When Li2CaBi2 (No. 164) is calculated with r2SCAN meta-GGA, the average volume per atom is 27.6 Å^3/atom.
We ran HSE06 hybrid DFT on Sc2OS2 (No. 71) and found that its average volume per atom is 17.5 Å^3/atom.
We ran r²SCANh on RbAu3Ga4S8 (No. 55) and found that its average volume per atom is 24.9 Å^3/atom.
We ran rev-vdW-DF2 on CdZnSn2As4 (No. 82) and found that its average volume per atom is 27.2 Å^3/atom.
We ran DFT (PBEsol) on HfZr2Pd (No. 63) and found that its average volume per atom is 20.2 Å^3/atom.
When GeSeS (No. 14) is calculated with r2SCAN meta-GGA, the average volume per atom is 30.4 Å^3/atom.
When CaLaBeAl3Si4 (No. 156) is calculated with r2SCAN meta-GGA, the average volume per atom is 20.8 Å^3/atom.
When YCrO4F (No. 12) is calculated with r2SCAN meta-GGA, the average volume per atom is 14.9 Å^3/atom.
We ran r²SCAN+rVV10 on Pd5As2Se8 (No. 15) and found that its average volume per atom is 21.6 Å^3/atom.
When HfSnO3 (No. 148) is calculated with r2SCAN meta-GGA, the average volume per atom is 18.0 Å^3/atom.
When nitrosyl tetrafluoroborate (No. 19) is calculated with r²SCAN+rVV10, the average volume per atom is 11.3 Å^3/atom.
We ran r2SCAN meta-GGA on Ni2Be2P (P-3m1) and found that its average volume per atom is 10.6 Å^3/atom.